Simulation summary

r2SCAN with HSE06 band edges gives Te on the Sb site (Te(Sb)) in alpha-MgAgSb (remark: further charges may be stable) a (0/+) charge transition level above the VBM of 0.29 eV and a (0/+) charge transition level below the CBM of 0.00 eV.